compound & symmetry & case & functional & remark & result \\
\hline
rutile GeO2 & P42/mnm, No. 136 & V_{O} defect, charge +1, spin 1/2, about C2v symmetry, nucleus: O with 3 Ge at 1.85 to 1.95 Å, 3.35 Å from the atom with the most spin, mean of 4 alike & HSE06 & this charge is never the stable one & atomic p spin population ρ_p (PAW sphere) 0.010 electrons \\
W (110), bare & - & reaction [C5H14NSi]* + Si2Cl6 → Cl* + [C5H14NSi]Si(SiCl3)Cl2* at a full inhibitor layer of (dimethylamino)trimethylsilane (bound by SiMe3(NMe2) → SiC5H14N* + ½ H2; 2.0 per nm²), lateral cell area 1.48 nm², under 10 Pa of gas & transition-state theory on optB88-vdW//r2SCAN+rVV10 & not checked against measurements; an unconfirmed saddle; the product can fall back, so it assumes a further step that takes 1 s; with estimated vibrations & log₁₀ of the net reaction rate per surface site (s⁻¹) at 250 °C, side reactions ignored -12.5; log₁₀ of the net reaction rate per surface site (s⁻¹) at 400 °C, side reactions ignored -13.0; log₁₀ of the net reaction rate per surface site (s⁻¹) at 550 °C, side reactions ignored -13.2 \\